First-principles data

tetragonal Cd$_{3}$Se$_{4}$Sn [I$\bar{4}$2m, No. 121] / optPBE-vdW / directional harmonic mean hole mass ⟨1/m$_{h}$*⟩⁻¹: 0.801 m_0
WMo [C2/m] / r²SCAN / ρ(300 K): 6 μΩ-cm
hexagonal AlAsC$_{2}$Nb$_{4}$ [P$\bar{6}$m2, No. 187] / MACE-MPA-0 (machine-learned potential) / incompressibility: 171 GPa
orthorhombic ordered Sn$_{0.25}$Si$_{0.75}$ [Cmcm, No. 63], -1% (001) biaxial strain / r²SCAN / lattice parameter a: 8.071 Å / lattice parameter b: 11.41 Å / unit cell dimension c: 4.017 Å / density: 3.645 g/cm³ / average nearest-neighbor distance: 2.431 Å / shortest Sn nearest-neighbour distance: 2.505 Å
monoclinic Ga$_{3}$P$_{4}$Sr$_{2}$Tl [Cm, No. 8] / r²SCAN (remark: doubtful: the gap is so narrow that the bands may be inverted) / directional harmonic mean hole mass ⟨1/m$_{h}$*⟩⁻¹: 0.112 m_0
HgInPSe [R3m] / PET-MAD-S 1.6 (machine-learned potential) / incompressibility: 57 GPa
tetragonal Rh$_{2}$Ru [I4/mmm, No. 139] / PBEsol / DOS within ~0.2 eV of E$_{F}$: 0.985 states/eV per atom / Fermi-surface average of v$_{F}$: 5.315 10⁵ m/s / polarization-averaged intraband plasma energy: 8.331 eV / ab-plane unscreened plasma frequency: 8.893 eV / unscreened plasma frequency along c: 7.074 eV / ρ × λ (directional average): 4.623 10⁻¹⁶ Ω m²
orthorhombic RhV [Cmmm, No. 65], +1.5% (100) biaxial strain / PBEsol+DMFT / largest long-lived d-shell local moment in the paramagnetic state: 0.404 Bohr magnetons / maximum instantaneous local moment of a d shell: 1.903 Bohr magnetons / quasiparticle mass renormalization: 1.432
rhombohedral Ag$_{2}$BaMg [R$\bar{3}$m, No. 166] / r2SCAN+SOC / DOS within ~0.2 eV of E$_{F}$: 0.518 states/eV per atom / Fermi-surface average of v$_{F}$: 6.264 10⁵ m/s
InAl3N3Sb [Pm] / sX-LDA / calculated band-gap energy: 0.0 eV
hexagonal AuO$_{2}$Rh [P6$_{3}$/mmc, No. 194] / r2SCAN-L / calculated band-gap energy: 0.6 eV
monoclinic ordered Mg$_{0.5}$Zn$_{0.5}$PbBr$_{4}$ [C2/m, No. 12] / rVV10 / cell volume per atom: 31 Å³ per atom
hexagonal Al$_{6}$RuSi$_{2}$ [P$\bar{6}$2m, No. 189] / PBEsol+DMFT / largest long-lived d-shell local moment in the paramagnetic state: 0.030 Bohr magnetons / maximum instantaneous local moment of a d shell: 1.333 Bohr magnetons / quasiparticle mass renormalization: 1.020
Sn8S3Se4Te [R3m] / r²SCAN / lowest zone-center optical phonon frequency (negative if imaginary): 21.11 cm-1
tetragonal AgBeCuGeSe$_{4}$ [I$\bar{4}$, No. 82] / PET-OMat-S (machine-learned potential) / cell volume per atom: 22 Å³ per atom
cubic copper selenophosphate [P$\bar{4}$3m, No. 215], -0.5% (001) biaxial strain / PBEsol (remark: without LO-TO splitting) / ω$_{max}$(Γ): 311 cm-1
cubic InLiPd$_{2}$ [Fm$\bar{3}$m, No. 225] / PET-OMAD-S (machine-learned potential) / cell volume per atom: 15 Å³ per atom
trigonal PtS$_{4}$Sn [P$\bar{3}$m1, No. 164] / r2SCAN+rVV10 / cell volume per atom: 21 Å³ per atom
trigonal ordered Rb$_{0.5}$Cs$_{0.5}$CdAs [P$\bar{3}$m1, No. 164], lattice parameters set to RbCsZn$_{2}$As$_{2}$ values / HSE06 / calculated band-gap energy: 0.7 eV
monoclinic ordered Zr$_{0.25}$Ti$_{0.75}$Si [Cm, No. 8], uniaxial strain ∥ [100]: -1% / r²SCAN / maximum first-shell bond length around zirconium: 2.867 Å / avg. transverse strain ε$_{T}$: 0.259 %
AgAu2TeSe3I [Cm], +3% uniaxial strain along [001], other dimensions held / r²SCAN / lowest zone-center optical phonon frequency (negative if imaginary): 19.55 cm-1
tetragonal AcCsF$_{4}$ [P4/mmm, No. 123], uniaxial strain ∥ [001]: +2% / PBEsol / elastic strain energy: 1.324 meV/atom / axial stress under uniaxial loading (tensile positive): 1.308 GPa
Li3PO4 [I-42m] / HSE06 / CBM effective mass: 0.61 m_0
cubic zinc monoselenide [Fm$\bar{3}$m, No. 225], +3% biaxial strain parallel to (001), zero out-of-plane strain / r²SCAN / average nearest-neighbor distance: 2.658 Å / shortest Se nearest-neighbour distance: 2.658 Å / maximum first-shell bond length around selenium: 2.738 Å